Simulation summary

formula & symmetry & system & method & remark & result & measured \\
\hline
Ga5InTe4S2 & Cm & iodine-on-tellurium substitution (site 3 of 4), dopant: I, 8.33% & r2SCAN+D3(BJ) & - & lattice constant a 17.39 angstrom; unit-cell edge length b 3.984 angstrom; unit cell dimension c 10.54 angstrom; ⟨d⟩ from the doped site to its 3 NNs 2.905 angstrom; ΔV/V (per-atom volumes) 1.254 % & - \\
barium divanadate & C2/m & yttrium-on-barium substitution, dopant: Y, 16.7% & DFT (r2SCAN) & - & lattice constant a 7.868 angstrom; unit-cell edge length b 9.840 angstrom; unit cell dimension c 4.997 angstrom; ⟨d⟩ from the doped site to its 6 NNs 2.269 angstrom; ΔV/V (per-atom volumes) -5.554 % & - \\
AlNiGe & F-43m & - & DFT (r2SCAN) & - & lattice constant a 5.590 angstrom; mass per unit volume 6.019 g/cm^3; average nearest-neighbor distance ⟨dNN⟩ 2.421 angstrom; smallest interatomic separation 2.421 angstrom & - \\
Zn4Sc2MgCa & R-3m & - & DFT (r2SCAN) & - & lattice constant a 4.751 angstrom; unit cell dimension c 23.74 angstrom & - \\
molybdenum mononitride & P31c & sodium-on-molybdenum substitution (site 1 of 2), sublattice concentration 1/16 & DFT (PBEsol) & - & lattice constant a 5.701 angstrom; unit cell dimension c 5.597 angstrom; ⟨d⟩ from the doped site to its 6 NNs 2.209 angstrom; ΔV/V (per-atom volumes) 0.194 % & - \\
AlHg2CuS4 & I-4 & - & DFT (r2SCAN) & - & lattice constant a 5.648 angstrom; unit cell dimension c 10.94 angstrom & - \\
niobium(IV) selenide & P63/mmc & bismuth-on-selenium substitution (site 2 of 2), sublattice concentration 1/32 & r2SCAN+D3(BJ) & - & lattice constant a 3.464 angstrom; unit cell dimension c 25.25 angstrom; ⟨d⟩ from the doped site to its 3 NNs 2.962 angstrom; ΔV/V (per-atom volumes) 0.644 % & - \\
ordered BeS0.5Se0.5 & I-42d & antimony-on-sulfur substitution, sublattice concentration 1/8 & DFT (r2SCAN) & - & lattice constant a 5.038 angstrom; unit cell dimension c 10.25 angstrom; ⟨d⟩ from the doped site to its 4 NNs 2.381 angstrom; ΔV/V (per-atom volumes) 2.927 % & - \\
MoTiW2Te8 & P1 & aluminum-on-molybdenum substitution, sublattice concentration 1/4 & r2SCAN+rVV10 & - & lattice constant a 3.600 angstrom; unit-cell edge length b 6.215 angstrom; unit cell dimension c 14.55 angstrom; ⟨d⟩ from the doped site to its 6 NNs 2.800 angstrom; ΔV/V (per-atom volumes) 0.748 % & - \\
Mg2CoH5 & P4/nmm & Ir substituting for Co, 1 in 8 & hybrid DFT (HSE06) & - & lattice constant a 4.421 angstrom; unit cell dimension c 6.565 angstrom; ⟨d⟩ from the doped site to its 5 NNs 1.657 angstrom; ΔV/V (per-atom volumes) 1.896 % & - \\
ordered Sc0.2In0.4Al0.4N & Imm2 & lead-on-aluminum substitution, sublattice concentration 1/10 & DFT (r2SCAN) & - & lattice constant a 3.359 angstrom; unit-cell edge length b 17.11 angstrom; unit cell dimension c 4.669 angstrom; ⟨d⟩ from the doped site to its 4 NNs 2.265 angstrom; ΔV/V (per-atom volumes) 2.667 % & - \\
SnNi6Cr & P4/mmm & - & DFT (r2SCAN) & - & lattice constant a 3.613 angstrom; unit cell dimension c 7.193 angstrom & - \\
In3Sc2Y3N8 & Cm & magnesium-on-scandium substitution (site 2 of 2), sublattice concentration 1/4 & DFT (r2SCAN) & - & lattice constant a 21.65 angstrom; unit-cell edge length b 3.355 angstrom; unit cell dimension c 5.770 angstrom; ⟨d⟩ from the doped site to its 6 NNs 2.347 angstrom; ΔV/V (per-atom volumes) -0.110 % & - \\
RhAgF5 & C2/c & - & DFT (r2SCAN) & - & lattice constant a 7.642 angstrom; unit-cell edge length b 7.729 angstrom; unit cell dimension c 7.382 angstrom & - \\
h-gallium monotelluride & - & copper-on-tellurium substitution, sublattice concentration 1/16 & r2SCAN+D3(BJ) & - & lattice constant a 4.045 angstrom; unit cell dimension c 16.83 angstrom; ⟨d⟩ from the doped site to its 3 NNs 2.442 angstrom; ΔV/V (per-atom volumes) -2.209 % & - \\
Ag2Au & I4/mmm & platinum-on-silver substitution, sublattice concentration 1/18 & DFT (r2SCAN) & - & lattice constant a 2.891 angstrom; unit cell dimension c 12.35 angstrom; ⟨d⟩ from the doped site to its 12 NNs 2.885 angstrom; ΔV/V (per-atom volumes) -0.724 % & - \\
ordered Hf0.5Ti0.5SSe & C2/m & phosphorus-on-sulfur substitution, sublattice concentration 1/12 & r2SCAN+D3(BJ) & - & lattice constant a 13.34 angstrom; unit-cell edge length b 3.587 angstrom; unit cell dimension c 6.216 angstrom; ⟨d⟩ from the doped site to its 3 NNs 2.491 angstrom; ΔV/V (per-atom volumes) -1.110 % & - \\
IrFe3 & R-3m & platinum-on-iridium substitution, sublattice concentration 1/8 & DFT (PBEsol) & - & lattice constant a 8.159 angstrom; unit cell dimension c 2.569 angstrom; ⟨d⟩ from the doped site to its 8 NNs 2.541 angstrom; ΔV/V (per-atom volumes) 0.338 % & - \\
ordered Ba0.5Sr0.5AgTeF & P4mm & sulfur-on-tellurium substitution (site 2 of 2), sublattice concentration 1/8 & DFT (r2SCAN) & - & lattice constant a 4.409 angstrom; unit cell dimension c 9.642 angstrom; ⟨d⟩ from the doped site to its 4 NNs 2.754 angstrom; ΔV/V (per-atom volumes) -2.100 % & - \\
monoclinic aluminum orthoniobate & - & hafnium-on-aluminum substitution, dopant: Hf, 12.5% & DFT (r2SCAN) & - & lattice constant a 12.23 angstrom; unit-cell edge length b 3.787 angstrom; unit cell dimension c 6.561 angstrom; ⟨d⟩ from the doped site to its 6 NNs 2.057 angstrom; ΔV/V (per-atom volumes) 2.485 % & - \\
4H-PbI2 & P63mc & - & r2SCAN+D3(BJ) & - & lattice constant a 4.581 angstrom; unit cell dimension c 14.20 angstrom & a = 4.56, c = 13.96 Å (4H) \\
ordered Zr0.5Ti0.5O2 & P21 & - & DFT (r2SCAN) & - & lattice constant a 4.876 angstrom; unit-cell edge length b 4.977 angstrom; unit cell dimension c 5.130 angstrom; mass per unit volume 5.418 g/cm^3; average nearest-neighbor distance ⟨dNN⟩ 1.968 angstrom; conventional unit cell angle β 90.07 deg & Zr0.5Ti0.5O2 (orthorhombic, Pbcn): density 5.15 g/cm³ (theoretical density from unit cell) \\
Sc6YN7 & Immm & arsenic-on-nitrogen substitution (site 4 of 4), sublattice concentration 1/14 & DFT (r2SCAN) & - & lattice constant a 3.273 angstrom; unit-cell edge length b 4.642 angstrom; unit cell dimension c 23.02 angstrom; ⟨d⟩ from the doped site to its 6 NNs 2.489 angstrom; ΔV/V (per-atom volumes) 5.282 % & - \\
Y6C2PS3 & C2/m & - & DFT (r2SCAN) & - & lattice constant a 6.603 angstrom; unit-cell edge length b 11.43 angstrom; unit cell dimension c 6.754 angstrom; mass per unit volume 4.720 g/cm^3; average nearest-neighbor distance ⟨dNN⟩ 2.614 angstrom; conventional unit cell angle β 109.1 deg & - \\
ordered Sn0.4Ge0.3Si0.3 & Imm2 & - & DFT (r2SCAN) & - & lattice constant a 4.197 angstrom; unit-cell edge length b 4.218 angstrom; unit cell dimension c 29.90 angstrom & - \\
Al8Mn5 & R3m & copper-on-aluminum substitution (next to 8 Al and 4 Mn), sublattice concentration 1/16 & DFT (PBEsol) & doubtful & lattice constant a 12.42 angstrom; unit cell dimension c 7.619 angstrom; ⟨d⟩ from the doped site to its 12 NNs 2.604 angstrom; ΔV/V (per-atom volumes) -0.756 % & - \\
Zn4Pt4Sr3 & C2/m & copper-on-zinc substitution (4-fold site), sublattice concentration 1/12 & DFT (r2SCAN) & - & lattice constant a 6.075 angstrom; unit-cell edge length b 25.92 angstrom; unit cell dimension c 4.301 angstrom; ⟨d⟩ from the doped site to its 4 NNs 2.560 angstrom; ΔV/V (per-atom volumes) -0.444 % & - \\
Y3Zr2N4 & P-3m1 & Sn substituting for Zr, 1 in 8 & DFT (r2SCAN) & - & lattice constant a 3.389 angstrom; unit cell dimension c 13.96 angstrom; ⟨d⟩ from the doped site to its 6 NNs 2.432 angstrom; ΔV/V (per-atom volumes) 1.309 % & - \\
ordered Cd0.875Zn0.125Se & Cm & - & DFT (r2SCAN) & - & lattice constant a 29.06 angstrom; unit-cell edge length b 4.289 angstrom; unit cell dimension c 7.449 angstrom & - \\
Pt3ZrCa2Ge4 & P-4m2 & - & DFT (r2SCAN) & - & lattice constant a 4.206 angstrom; unit cell dimension c 11.12 angstrom & - \\
ordered Cd0.25Zn0.75Se & Cm & - & DFT (r2SCAN) & - & lattice constant a 15.16 angstrom; unit-cell edge length b 4.072 angstrom; unit cell dimension c 7.083 angstrom & - \\
cubic calcium difluoride & - & niobium-on-calcium substitution, dopant: Nb, 7.69% & DFT (r2SCAN) & - & lattice constant a 5.426 angstrom; ⟨d⟩ from the doped site to its 8 NNs 2.319 angstrom; ΔV/V (per-atom volumes) -0.701 % & - \\